Formula	Space group	Case	Method	Remark	Result
amorphous In-Ga-Zn-O (In:Ga:Zn = 1:3:2)	-	O atom (bonded to 3 Ga; 2.72 Å from the defect) at interstitial H (charge +1; as a hydroxyl; nearest metals Ga at 2.3 Å, Zn at 2.4 Å, Ga at 3.3 Å, Zn at 3.3 Å and Zn at 3.4 Å)	HSE06 on r2SCAN geometries	such values missed their lab check; a learned potential made the glass	electric quadrupole coupling constant C_Q of the O-17 nucleus 5.93 MHz
atomic H adsorbed on bare tetragonal W2N(001), of the β-Mo2N type	-	coverage 0.68 per nm²	r2SCAN+rVV10	this method missed its lab check; the surface is metastable, as it has a lower form	E_slab+ads − E_slab − E_ads,free -3.07 eV; ΔE_ads relative to ½ H2(g) -0.74 eV
pristine ruthenium (0001) substrate	-	surface Ru atom (bonded to H and 9 Ru; level with the adsorbate-free surface's top heavy atom; one of 3 alike) beside reacted HI (split into I (on Ru) and H (on Ru)), coverage 0.99 per nm²	RPBE ΔSCF on r2SCAN+rVV10 geometries	its lab check passed, but had no case like this; other products may be lower	Ru 3d5/2 XPS peak position on a Fermi-referenced binding-energy scale calibrated with one measured line 279.71 eV; Ru 3d5/2 core-level shift with respect to the substrate line -0.28 eV
amorphous form of InGaZnO4	-	O atom (of a hydroxyl; neighbours Zn at 1.98 Å (which has 4 O), In at 2.32 Å (6 O), In at 2.37 Å (7 O); H at 0.990 Å; 0.99 Å from the defect) at interstitial H (charge -1; as a hydroxyl; nearest metals In at 2.6 Å, Zn at 2.6 Å, Ga at 2.7 Å, In at 2.7 Å and In at 2.7 Å)	r2SCAN	such values missed their lab check; a learned potential made the glass; metals trap two of the electrons, and in HSE06 such forms are almost never as stable as charge +1	electric quadrupole coupling constant C_Q of the O-17 nucleus -4.65 MHz; asymmetry parameter η of the electric field gradient tensor 0.69
α-quartz SiO2(0001) at a coverage of 9.7 F nm⁻²	-	etch step (*O)2SiF2 + HCl(g) → (*O)SiClF2 + *OH (HCl breaking the Si-O back bond), 1.44 nm² cell	r2SCAN+rVV10	charges from the smooth valence density	atoms-in-molecules charge on the reacting oxygen atom in the transition structure -1.55 e; atoms-in-molecules charge on the reacting silicon atom in the transition structure 3.23 e; atoms-in-molecules charge on the reacting chlorine atom in the transition structure -0.65 e; atoms-in-molecules charge on the reacting hydrogen atom in the transition structure 0.62 e
otherwise clean Ge(001)-(2×1) surface	-	reaction SiH3* → SiH2* + H* (decomposition of an adsorbed fragment; the group's H moves to a surface Ge atom that is bonded to its site, and its Si atom bonds to a surface Ge atom that is bonded to its site) at neighbouring atoms of two dimers in one row (Ge-SiH3 and Ge-H), 2.56 nm² cell	rev-vdW-DF2//r2SCAN+rVV10	r2SCAN+rVV10 missed its lab check on barriers; a state with two lone dangling bonds may have a lower, spin-polarized form	reaction barrier 0.65 eV; Ea,rev 0.26 eV
the reaction Rh(CH3CH(CH2)CH3)(PF3)2* + H* → Rh(PF3)2* + CH3CH(CH3)CH3* on Al/Rh-terminated RhAl(110)	-	-	r2SCAN+rVV10//rev-vdW-DF2	this method puts whole depositions too far uphill	reaction energy for separately adsorbed reactants and products -0.79 eV
gas-phase reaction Mg(acac)2(py) → Mg(acac)2 + pyridine	-	acac: acetylacetonato, py: pyridine	r2SCAN-D4//PBE0-D3(BJ)	not checked against measurements	bond strength as the dissociation enthalpy at T = 298 K 62.7 kJ mol⁻¹
non-crystalline HfO2 with 6.7 surface OH groups per square nanometer	-	reaction O-H* + Ru(EtCp)2 → O-Ru(EtCp)* + EtCpH (Ru(EtCp)2 = bis(ethylcyclopentadienyl)ruthenium) at a full inhibitor layer of trimethoxy(propyl)silane (bound by Si(nPr)(OMe)3 + H* → SiC5H13O2* + CH4O; 2.5 per nm²), less one molecule per cell,, 1.19 nm² cell, gas at 10 Pa	transition-state theory on r2SCAN+rVV10	not checked against measurements; a surface atom is drawn up, over an unknown barrier; one patch of a glass that a learned potential made; the separated products may be too high; with estimated vibrations	Arrhenius activation energy for desorption of the gaseous product at 250 °C 1.38 eV; log10 of the pre-exponential factor for product desorption in s⁻¹ at 250 °C 18.7; log10 of the desorption rate constant of the gaseous product in s⁻¹ at 250 °C 5.4
wurtzite GaN	P63mc	interstitial H next to interstitial N, charge +1, spin 1/2, about C1 symmetry	r2SCAN on HSE06 geometries	-	spin population summed over all Ga atoms 0.04 electrons; spin population summed over all H atoms 0.01 electrons; spin population summed over all N atoms 0.94 electrons
ZnCl + H → Zn + HCl (all species adsorbed on Cu(111))	-	-	rev-vdW-DF2	this method puts whole depositions too far uphill	reaction energy for separately adsorbed reactants and products 1.27 eV
amorphous In-Ga-Zn oxide (In:Ga:Zn = 1:1:4)	-	O atom (neighbours Ga at 1.84 Å (which has 4 O), Zn at 1.93 Å (4 O), In at 2.14 Å (5 O); H at 2.13 Å; 2.13 Å from the defect) at an O vacancy holding two H (charge +1; as two H on metals; the missing O was bonded to 2 In and 2 Zn; nearest metals Zn at 2.0 Å, In at 2.0 Å, Zn at 2.2 Å, In at 2.9 Å and Ga at 3.0 Å)	LAK on r2SCAN geometries	a learned potential made the glass; the structure isn't a minimum in HSE06; this form is never the stable one in HSE06	spin-up minus spin-down s-electron count in the atomic PAW sphere 0.005 electrons; p spin population ρp inside the atom's PAW sphere 0.118 electrons
bare, unpassivated (110) RuAl	-	surface Ru atom (bonded to 6 Al and 4 Ru, and to N of the adsorbate; 0.1 Å above the adsorbate-free surface's top heavy atom; one of 2 alike) beside intact adsorbed benzotriazole, coverage 1.00 per nm²	r2SCAN ΔSCF on r2SCAN+rVV10 geometries	its lab check passed, but had no case like this; its calibration, in a metal, may not carry over	Ru 3d5/2 XPS peak position on a Fermi-referenced binding-energy scale calibrated with one measured line 278.83 eV
reaction Mo(PhEt)* + O* → Mo(cyclo[C(CHCH3)CHCHCHCHCH])* + OH* on Mo(321)	-	PhEt: ethylbenzene	harmonic transition-state theory on RPBE//rev-vdW-DF2	-	log10 of the forward rate coefficient in s⁻¹ per surface site at 200 °C, for unit coverages of the reactants -4.6; log10 of the forward rate coefficient in s⁻¹ per surface site at 300 °C, for unit coverages of the reactants -1.5; log10 of the forward rate coefficient in s⁻¹ per surface site at 400 °C, for unit coverages of the reactants 0.7; common logarithm of the rate constant of the back reaction in s⁻¹ per site, at 300 °C and unit coverages -3.1
the product complex of the gas-phase oxygen transfer MoO2Cl2 + CO → MoOCl2 + CO2	-	singlet	ωB97M-V//ωB97X-D3(BJ)	not checked against measurements; spin-contaminated	ΔH_298 with respect to the isolated reactants 43.8 kJ mol⁻¹
Al-doped monoclinic HfO2 (P21/c) with 6.25% of cation sites doped, charge-compensating O vacancies on 1.56% of O sites and uncompensated O vacancies on a further 1.56%	-	stress-free, one quasi-random Hf30Al2O62 cell	r2SCAN	not checked against measurements	mean static dielectric constant at fixed strain 17.3; average high-frequency dielectric constant ε∞ 4.59; smallest principal component of the clamped static dielectric tensor 14.6; intermediate principal component of the static permittivity tensor (clamped) 17.8; largest principal static εr at constant strain 19.6
AlN(0001) with 0.75 F per top-layer Al atom	-	Cl atom (bonded to Al of the surface) of reacted AlMe2Cl (split into C2H6Al (on Al and F) and Cl (on Al)), coverage 1.00 per nm²	r2SCAN on r2SCAN+rVV10 geometries	the slab has an unscreened polarization field; other products may be lower	ground-state Bader charge of Cl -0.79 e; Bader charge of Cl with the core hole (hole charge included) 0.01 e; Bader electron gain ΔN of the adsorbate in response to core ionization (overestimates the transferred charge) 0.17
F-43m 3C-SiC with In impurities filling 6.25% of the Si sites (N_In = 3.0×10²¹ cm⁻³)	-	periodic array of neutral dopants, at the undoped r2SCAN lattice, no spin-orbit coupling	r2SCAN	not checked against measurements	energy shift of the top of the valence band on doping, with the cores of the host atoms lined up 0.250 eV; retained spectral weight at the valence band maximum (VBM) 68 %; fraction of the valence band edge state on indium 9.9 %; change in CBM energy due to doping, with the host atom cores as reference 0.215 eV; fraction of spectral weight preserved at the conduction band edge 92 %; CBM weight on In 6.5 %
AlEt3 adsorbed on hydroxylated α-Al2O3(0001), with 15.3 bridging OH per nm²	-	coverage 0.73 per nm², intact	r2SCAN+rVV10	-	adsorption-induced deformation energy of the surface 0.38 eV; adsorbate deformation energy 0.77 eV; interaction energy between the deformed adsorbate and the deformed surface -2.97 eV; nonlocal vdW term of the adsorption energy -0.58 eV
gas-phase reaction Sb(OH)3 → Sb(OH)2 + OH	-	-	PBE0-D3(BJ)	-	d(Sb-O) to the leaving ligand in the reactant 1.962 Å; total Wiberg-Mayer bond order to the leaving ligand 0.75; relaxed stretching force constant of the bond being broken 315 N/m; QTAIM charge of the leaving ligand in the reactant -0.65 e; De to unrelaxed fragments 382 kJ mol⁻¹
amorphous InGaO_x (In/Ga = 1/1)	-	O atom (bonded to 2 In and 2 Ga at 1.94 to 2.25 Å), defect-free, quenched sample 2	HSE06 on r2SCAN geometries	such values missed their lab check; a learned potential made the glass	electric quadrupole coupling constant C_Q of the O-17 nucleus 2.29 MHz
gaseous ZrO(OH)⁻	-	singlet, anion of: hydroxooxozirconium	ωB97X-D3(BJ)	-	net Hirshfeld charge on the Zr atom -0.14 e; Hirshfeld charge of the lone O atom attached to the central Zr atom -0.57 e; total Hirshfeld charge on the hydroxido ligand -0.30 e
Cd-doped wurtzite ZnO with Cd on 25% of cation sites	-	(0001) film at -1% biaxial strain, one quasi-random Zn36Cd12O48 cell	r2SCAN	not checked against measurements	a 3.297 Å; c-axis length 5.383 Å
short-circuited Al(111)/wurtzite Al0.67Sc0.33N(0001)/Al(111) capacitor	-	10 cation planes thick, ordered alloy with zigzag chains of the rarer cation, fcc Al strained to fit the film, abrupt single-domain model, at the interface that the polarization points away from	r2SCAN+rVV10	not checked against measurements; an electrode reconstructed	interfacial separation (outermost film cations to first electrode plane) 2.59 Å; rumpling of the electrode's first atomic plane 0.88 Å; total Bader charge in the interface-side half of the electrode slab 5.68 e/nm²; mean Bader charge on the outermost nitrogen atoms of the film -2.28 e; maximum vertical offset Δz of the film's N from its outermost cations (positive toward the electrode) 0.57 Å
hydrogenated a-Si containing 10 atomic percent hydrogen (represented by H12Si108)	-	reaction Si-H + H2O → Si-OH + H2 of one molecule with one Si-H bond, at one 1.5 Å bond picked for a low transition state, with the attacked Si bonded to H at 1.50, Si at 2.32, Si at 2.37 and Si at 2.38 Å, and the leaving H to 1 Si	r2SCAN on r2SCAN+rVV10 geometries	the same calculation in r2SCAN+rVV10 missed its lab check on reaction energies; a learned potential made the glass; some cells of the glass have a lower form	overall reaction energy from the separated molecule and glass to the reacted glass and gaseous by-product (negative if exothermic) -0.57 eV
reaction Ta(OH)2(g) → Ta(OH)(g) + OH(g)	-	-	PBE0-D3(BJ)//ωB97X-D3(BJ)	not checked against measurements; a ground state's spin is unsure	bond dissociation energy at 0 K 5.78 eV
amorphous In-Ga-Zn-O (In:Ga:Zn = 2:1:1)	-	O atom (bonded to 2 In and 1 Zn at 1.94 to 2.18 Å), defect-free, quenched sample 5	r2SCAN	such values missed their lab check; a learned potential made the glass; the sign means little, as η is near 1	electric quadrupole coupling constant C_Q of the O-17 nucleus 5.16 MHz; asymmetry parameter η of the electric field gradient tensor 0.98
antimony replacing one host atom in the outermost plane of the platinum (111) surface	-	-	BEEF-vdW on rescaled rev-vdW-DF2 geometries	the same calculation in rev-vdW-DF2 missed its lab check on pure metals	substitutional impurity formation energy (μ_Sb set by gaseous SbH3 minus 3/2 H2, μ_Pt by bulk solid Pt) -3.07 eV; impurity segregation energy, E(this site) − E(same site type 4.6 Å deep) -0.95 eV
β-Si3N4	P63/m	Sb on N's site, on the N site with 3 Si neighbours at a mean 1.74 Å, net spin 0 μB at charge +2 and 1 μB at charge +1, in a metastable form at charge +2	DD-r2SCAN	it has rearranged away from the named sites; one charge is never the lowest (negative U); such values missed their lab check	emission FWHM at 0 K for electron capture in charge state +2 0.57 eV; emission FWHM at 0 K for hole capture in charge state +1 0.59 eV
fluorine incorporated in place of oxygen in an amorphous oxide of In, Ga and Zn in the atomic ratio 2:3:1	-	at an O site originally bonded to Ga at 1.86 Å, Ga at 1.87 Å, In at 2.30 Å	HSE06	a learned potential made the glass; not checked against measurements; one site in one model	transition level ε(+1/-1) measured down from the CBM -0.58 eV
near-interfacial H_i defect in an a-Al2O3/a-SiO2 stack	-	2.5 Å into the amorphous Al2O3 from interface 2, bonded to 1 O at charge +1, bonded to 2 Al at charge -1	r2SCAN	one site in one model; a metastable level in HSE06; its depth differs with its charge; the same calculation in HSE06 missed its lab check	E(+1/0) − EV, with EV of amorphous Al2O3 4.18 eV
MoSi2 (moly disilicide)	I4/mmm, tetragonal	random vacancies on the Mo sublattice, 12.2 per 100 lattice sites, or 37% of the Mo sites, atoms at rest, averaged over directions	LDA + Kubo-Greenwood on PBEsol geometries	not checked against measurements; the true value may be far higher, owing to localization; the host has few or slow carriers, so it may be off severalfold; many defects may have changed form on relaxing	ρ0 407 μΩ·cm; residual electrical resistivity normalized by defect concentration 33 μΩ cm per % of sites